DFT results

LaScCu₄ (P6/mmm, No. 191), (10-10) surface, 14.6-Å-thick slab
functional: r²SCAN+rVV10
work function: 4.0 eV

Sc<sub>4</sub>AsBi<sub>3</sub> (Cmmm, No. 65), neutral Bi monovacancy (V<sub>Bi</sub>) (site 1 of 2), calculated in a cell of 32 atoms
functional: r2SCAN
mean outward shift of the defect site's first shell of neighbours: 0.220 Å
largest shift of a host atom: 0.233 Å